Computed values

Compound & Space group & Theory & Unscreened free-electron (Drude) plasma energy [eV] & Smallest principal Drude plasma energy ħω_p [eV] & Lowest plasmon energy [eV] & −ε_1/ε_2 at 633 nm & Opaque-surface solar absorptance α_sol [%] & Daylight transmittance of a 10 nm film [%] \\
\hline
Al4 Pt4 Sr3 & Cmcm, orthorhombic & r2SCAN meta-GGA & 2.97 & 2.65 & 11.52 & 0.40 & 36 & 31 \\